DFT results

[r2SCAN with semicore states] InGaZnO₄ (amorphous, quench rate = 3 K/ps), 24 Ga atoms, undefected host, quenched structure no. 8 (remark: such values missed their lab check; a learned potential made the glass): mean absolute ⁷¹Ga quadrupolar coupling constant C_Q over all sites = 15.9 MHz, mean absolute ⁷¹Ga C_Q of the 16 GaO4 sites = 17.2 MHz, mean absolute ⁷¹Ga C_Q of the 7 GaO5 sites = 13.4 MHz